## Cd3HgS4 (Cmmm), on the lattice of Mg3HgS4
DFT-PBEsol results
lowest Γ-point phonon frequency excluding acoustic modes (imaginary reported as negative): -70.78 cm⁻¹

## Li3AgCl4 (I-42m)
MACE-MPA-0 (machine-learned potential) results
lowest Γ-point phonon frequency excluding acoustic modes (imaginary reported as negative): 56.61 cm⁻¹

## Mg3Hf3NiPd5 (Cmm2), at 4 GPa
DFT (r2SCAN) results
lowest Γ-point phonon frequency excluding acoustic modes (imaginary reported as negative): 65.91 cm⁻¹

## ScFBrI (No. 160)
SevenNet-l3i5+D3(BJ) (machine-learned potential) results
lowest Γ-point phonon frequency excluding acoustic modes (imaginary reported as negative): 59.81 cm⁻¹

## ZrW3S7Se (No. 156)
r2SCAN+rVV10 results
lowest Γ-point phonon frequency excluding acoustic modes (imaginary reported as negative): 20.62 cm⁻¹

## Ta2CoAl3 (No. 166), ε_[11-20] = +0.5%, uniaxial
SevenNet-l3i5 (machine-learned potential) results
lowest Γ-point phonon frequency excluding acoustic modes (imaginary reported as negative): 68.47 cm⁻¹

## elemental ruthenium (Ru), ε_[11-20] = +3%, uniaxial
DFT (r2SCAN) results
lowest Γ-point phonon frequency excluding acoustic modes (imaginary reported as negative): 191.8 cm⁻¹

## zinc blende cadmium(II) selenide (No. 216), ε_[110] = +3%, uniaxial
optB86b-vdW results
lowest Γ-point phonon frequency excluding acoustic modes (imaginary reported as negative): 158.0 cm⁻¹

## SrLaFe (Cmcm)
hybrid DFT (HSE06) results
remark: doubtful: it relaxed to a cell whose proportions differ from the given one's by over 8%
lowest Γ-point phonon frequency excluding acoustic modes (imaginary reported as negative): -115.0 cm⁻¹

## Ir2B (Pnnm)
hybrid DFT (HSE06) results
lowest Γ-point phonon frequency excluding acoustic modes (imaginary reported as negative): -74.97 cm⁻¹

## ramsdellite titanium(IV) oxide (No. 62), P = 5 GPa
DFT-PBEsol results
lowest Γ-point phonon frequency excluding acoustic modes (imaginary reported as negative): 82.99 cm⁻¹

## MgAu2Ga (No. 123)
PET-OMat-S (machine-learned potential) results
lowest Γ-point phonon frequency excluding acoustic modes (imaginary reported as negative): 19.47 cm⁻¹

## vanadium(IV) selenide (VSe2) (No. 186)
rVV10 results
lowest Γ-point phonon frequency excluding acoustic modes (imaginary reported as negative): 23.73 cm⁻¹

## TaNb3Mo4 (No. 25)
PET-OMAD-S (machine-learned potential) results
lowest Γ-point phonon frequency excluding acoustic modes (imaginary reported as negative): 106.1 cm⁻¹

## TiWCAs (No. 187)
DFT-PBEsol results
lowest Γ-point phonon frequency excluding acoustic modes (imaginary reported as negative): 76.56 cm⁻¹
ab-plane electron-phonon resistivity at 300 K: 47.68 μΩ cm
e-ph resistivity at 300 K (I ∥ c): 36.91 μΩ cm
electron-phonon coupling constant λ: 0.661
electron mean free path at 300 K: 3.617 nm

## PtTe5 (Cmmm)
optPBE-vdW results
lowest Γ-point phonon frequency excluding acoustic modes (imaginary reported as negative): 42.49 cm⁻¹